Simulation summary

## amorphous InGaZnO4 of low density (4.75 g/cm³), In atom (with a share of the trapped electrons; neighbours O at 2.14, 2.16, 2.45 and 2.48 Å; nearest metal In at 2.97 Å; 2.95 Å from the defect) at interstitial H (charge -1; as a hydroxyl; nearest metals Zn at 2.5 Å, In at 2.8 Å, Ga at 2.9 Å, In at 2.9 Å and Ga at 3.5 Å)
r2SCAN results
remark: such values missed their lab check, which had only other elements; a learned potential made the glass; it may ionize in a larger cell; metals trap two of the electrons, and in HSE06 such forms are almost never as stable as charge +1; includes a lasting rearrangement of the glass
nuclear quadrupole interaction constant C_Q(¹¹⁵In): 352 MHz
ηQ: 0.66